{"formula": "Al3PdRh3Fe", "sg": "R-3m", "xc": "r²SCAN", "D_calc [g cm⁻³]": 8.53, "E_coh [eV atom⁻¹]": 5.35, "Fermi-level density of states [per eV per atom]": 0.483}
{"formula": "Cs3V2F9", "sg": "Ama2", "xc": "r2SCAN+U", "max. atomic moment [Bohr magnetons]": 1.47, "μ0M [T]": 0.00, "E(lowest non-FM order) − E(FM) [meV per magnetic atom]": -8}